- ZrTiSe2Te2 (space group P3m1): LDA (remark: doubtful: it includes the strain energy of another functional's geometry) energy of formation -0.99 eV/atom
- orthorhombic CoITe (space group Pmmn, no. 59): rVV10 energy of formation -0.27 eV/atom
- BePbPAs (space group I212121): r²SCAN energy of formation -0.10 eV/atom
- orthorhombic Ge₂ScY (space group Amm2, no. 38): GGA-PBEsol energy of formation -0.92 eV/atom
- tetragonal AgCuSn₂ (space group P4/mmm, no. 123): r2SCAN+rVV10+SOC energy of formation 0.21 eV/atom
- In5P2N2Sb (space group Cm): GGA-PBEsol energy of formation 0.05 eV/atom
- tetragonal GaTiZr₄ (space group P4/mmm, no. 123): HSE energy of formation -0.13 eV/atom
- monoclinic Pb₂Se₆Te (space group C2/m, no. 12): vdW-DF-cx (remark: doubtful: it includes the strain energy of another functional's geometry) energy of formation -0.14 eV/atom
- orthorhombic AuInNiPd (space group Pmmm, no. 47): GGA-PBEsol energy of formation -0.27 eV/atom
- rhombohedral NaScTe₂ (space group R3m, no. 160): HSE energy of formation -1.33 eV/atom
- trigonal Ge₂In₂Te₅ (space group P3̄m1, no. 164): LDA energy of formation -0.19 eV/atom
- orthorhombic BaMnN₃ (space group Cmcm, no. 63): r²SCAN energy of formation -0.62 eV/atom
- Y2PtAg (space group P4/mmm): SCAN energy of formation -0.96 eV/atom
- monoclinic Ba₂CdO₃ (space group C2/c, no. 15): MACE-MPA-0 (machine-learned potential) energy of formation -2.14 eV/atom
- tetragonal Cd₂GaLiTe₄ (space group I4̄2m, no. 121): r²SCAN energy of formation -0.65 eV/atom
- tetragonal Ag₂BaInSn (space group I4̄m2, no. 119): GGA-PBEsol energy of formation -0.34 eV/atom
- Cs2Na2SeTe (space group P4mm): PBEsol+SOC energy of formation -1.05 eV/atom
- tetragonal Al₃CuNiRu (space group P4mm, no. 99): HSE energy of formation -0.65 eV/atom
- hexagonal CuScSi (space group P6₃/mmc, no. 194): PET-MAD-S 1.6 (machine-learned potential) energy of formation -0.67 eV/atom
- monoclinic LiPSSe (space group Pm, no. 6): r²SCAN energy of formation -0.67 eV/atom
- hexagonal MoSe₄W (space group P6̄m2, no. 187): LDA energy of formation -0.66 eV/atom
- RbCsSc2S4 (space group P-6m2): GGA-PBEsol energy of formation -1.78 eV/atom
- monoclinic NTaV₂ (space group C2/m, no. 12): vdW-DF3-opt1 energy of formation -0.86 eV/atom
- orthorhombic In₄P₃Sb (space group Pmm2, no. 25): LDA energy of formation -0.16 eV/atom
- orthorhombic NbO₅V (space group Pmn2₁, no. 31): OFR2 (remark: doubtful: it includes the strain energy of another functional's geometry) energy of formation -2.55 eV/atom
- rhombohedral Hf₂N₆TaV₃ (space group R32, no. 155): HSE (remark: doubtful: it includes the strain energy of another functional's geometry) energy of formation -1.20 eV/atom
- trigonal TeZr₂ (space group P3̄m1, no. 164): RPA@r2SCAN energy of formation -0.57 eV/atom
- orthorhombic InPS₄Zn (space group Imma, no. 74): PET-MAD-S 1.6+D3(BJ) (machine-learned potential) energy of formation -0.56 eV/atom
- tetragonal Au₂CaPt (space group P4/mmm, no. 123): r²SCAN energy of formation -0.61 eV/atom
- BeCu2SnSe2S2 (space group C2): LDA energy of formation -0.51 eV/atom
- Na3Nb2BiO9 (space group P-3m1): MACE-MPA-0 (machine-learned potential) energy of formation -2.08 eV/atom
- orthorhombic Cu₂SiTe₃ (space group Cmc2₁, no. 36): rVV10 (remark: doubtful: it includes the strain energy of another functional's geometry) energy of formation 0.03 eV/atom